compound; case; functional; remark; result
interstitial O near the interface of amorphous ZrO2 on amorphous Al2O3; 5.5 Å into the amorphous Al2O3 from interface 1, bonded to 2 Al + 1 O at charge 0, bonded to 4 Al at charge -2; DFT (r2SCAN); "one site in one model; a metastable level in HSE06; includes a wider rearrangement of the stack; the same calculation in HSE06 missed its lab check"; Et − Ev (-1/-2), a-ZrO2 1.16 eV
oxygen vacancy with incorporated hydrogen near the interface between amorphous ZrO2 and the amorphous SiO2 beneath it; 0.3 Å into the a-ZrO2 from interface 1; HISS; "one site in one model; a metastable level in HSE06; includes a wider rearrangement of the stack; its depth differs with its charge; the same calculation in HSE06 missed its lab check"; Et − Ev (0/-1), a-ZrO2 4.11 eV